Computed values

1. CuSe4S2Br2 (P-1): derived from the RPA on the spins' coupling (on r2SCAN+U's orbitals) (remark: too small to rank the orders) E_FM − E_AFM for the lowest antiparallel configuration (RPA) 1 meV per magnetic atom
2. CoCrF7 (C2/m): derived from the RPA on the spins' coupling (on r2SCAN+U's orbitals) E_FM − E_AFM for the lowest antiparallel configuration (RPA) 39 meV per magnetic atom
3. Sr2CoO3Br (P21/m): derived from the RPA on the spins' coupling (on r2SCAN+U's orbitals) E_FM − E_AFM for the lowest antiparallel configuration (RPA) 210 meV per magnetic atom
4. NiAl2Cl8 (C2/c): derived from the RPA on the spins' coupling (on r2SCAN+U's orbitals) (remark: too small to rank the orders) E_FM − E_AFM for the lowest antiparallel configuration (RPA) 0.0 meV per magnetic atom
5. Y2CuO4 (Cmce): derived from the RPA on the spins' coupling (on r2SCAN+U's orbitals) E_FM − E_AFM for the lowest antiparallel configuration (RPA) 172 meV per magnetic atom
6. CrOF (Pmn21): derived from the RPA on the spins' coupling (on r2SCAN+U's orbitals) E_FM − E_AFM for the lowest antiparallel configuration (RPA) 10 meV per magnetic atom
7. Ca3CuOsO6 (R-3c): derived from the RPA on the spins' coupling (on r2SCAN+U's orbitals) E_FM − E_AFM for the lowest antiparallel configuration (RPA) 11 meV per magnetic atom
8. CoF3 (Pnma): derived from the RPA on the spins' coupling (on r2SCAN+U's orbitals) E_FM − E_AFM for the lowest antiparallel configuration (RPA) 109 meV per magnetic atom